When C₁₄H₁₅NOS in Pc, monoclinic is calculated with r2SCAN+rVV10, the E_above_hull is 151 meV/atom, the cohesive energy of the solid is 4.91 eV atom⁻¹ and the D_calc is 1.36 g/cm^3.
When α-Cr₂K₂O₇ is calculated with r2SCAN, the electron density-of-states effective mass is 20 m_0, the effective conduction band density of states (300 K) is 2.3e+21 per cm³, the CB1–CB2 separation is 0.00 eV, the m_h* is 35 m_0, the m_dh* is 16 m_0 and the N_v at room temperature is 1.5e+21 per cm³.
We ran r2SCAN+rVV10 on the 119Sn Mössbauer spectrum of CsInSnCl6 in P312 and found that its isomer shift (IS) at the Sn site relative to CaSnO₃ or SnO₂ is 4.41 mm/s, its ΔE_Q(Sn) is -0.19 mm/s, its V_zz(Sn) is 2.26 ×10²¹ V/m² and its Sn quadrupolar asymmetry parameter η_Q is 0.00.
We ran r2SCAN on HoKS₄Si in P2₁, monoclinic and found that its volume per atom is 25 Å^3/atom.
When C₈H₉NO₉Zn in P-1, triclinic is calculated with r2SCAN+rVV10, the shear elastic modulus is 13.1 GPa, the modulus of elasticity is 33.9 GPa, the Poisson's ratio σ is 0.30, the D_calc is 2.13 g/cm^3, the bulk modulus B is 26.6 GPa and the elastic anisotropy (universal index) is 1.6.
When FeO₁₀Si₄Sr in P4/ncc, tetragonal is calculated with r2SCAN+U, the V_zz(Sr) is 0.22 ×10²¹ V/m², the Sr quadrupolar asymmetry parameter η_Q is 0.00, the Sr quadrupolar coupling magnitude is 1.59 MHz, the highest Sr NQR frequency is 0.265 MHz, the V_zz(Fe) is 0.78 ×10²¹ V/m² and the Fe quadrupolar asymmetry parameter η_Q is 0.00.
When Sr2MgRh2 in Immm is calculated with r2SCAN, the volume per atom is 24 Å^3/atom.
We ran r2SCAN on As₂NiPdSr in I-4m2, tetragonal and found that its real part of the relative permittivity at 633 nm is -1.1 and its optical dielectric constant (imaginary part, 633 nm) is 12.